{"compound": "LaRuAsN", "space_group": "#129", "method": "r2SCAN meta-GGA", "field gradient Vzz (N) [×10²¹ V/m²]": 2.31, "field gradient's asymmetry (N)": 0.00, "quadrupole coupling size (N) [MHz]": 1.14, "highest NQR line (N) [MHz]": 0.855}
{"compound": "YCuSnTe3", "space_group": "#63", "method": "r²SCAN+rVV10", "mean Bader basin volume (Y) [Å³]": 16.0, "mean Bader basin volume (Cu) [Å³]": 15.9, "mean Bader basin volume (Sn) [Å³]": 25.3, "mean Bader basin volume (Te) [Å³]": 37.2}
{"compound": "Ni3V2O8", "space_group": "#64", "method": "r²SCAN+U", "elastic constant (C11) [GPa]": 227, "elastic constant (C12) [GPa]": 94.2, "elastic constant (C13) [GPa]": 92.0, "elastic constant (C22) [GPa]": 253, "elastic constant (C23) [GPa]": 95.2, "elastic constant (C33) [GPa]": 237}
{"compound": "AuSn2Bi", "space_group": "#63", "method": "r²SCAN+rVV10", "electrons per atom (filled shells, Au 5d)": 9.6, "band centre from the Fermi level (filled shells, Au 5d) [eV]": -5.27, "electrons per atom (filled shells, Sn 5s)": 1.6, "band centre from the Fermi level (filled shells, Sn 5s) [eV]": -7.09, "electrons per atom (filled shells, Sn 5p)": 2.5, "band centre from the Fermi level (filled shells, Sn 5p) [eV]": -3.46}
{"compound": "SrRh2Si2", "space_group": "#139", "method": "r2SCAN meta-GGA", "absorption of a small sphere in water (400 to 700 nm) [μm²/μm³]": 18, "absorption of a small sphere in water (700 to 1350 nm) [μm²/μm³]": 7.0}
{"compound": "Pb8O5(AsO4)2", "space_group": "C2/m", "method": "r2SCAN meta-GGA", "r2SCAN gap without the coupling [eV]": 2.60}
{"compound": "Cs2KLaCl6", "space_group": "#14", "method": "r²SCAN+rVV10", "electrons per atom (filled shells, Cs 5p)": 6.0, "band centre from the valence band top (filled shells, Cs 5p) [eV]": -5.60, "electrons per atom (filled shells, K 3p)": 6.0, "band centre from the valence band top (filled shells, K 3p) [eV]": -10.59, "electrons per atom (filled shells, La 5d)": 1.6, "electrons per atom (filled shells, La 4f)": 0.2}
{"compound": "Mg2Pt4Ga3", "space_group": "Cmce", "method": "r2SCAN meta-GGA", "volume [Å³/atom]": 16.5}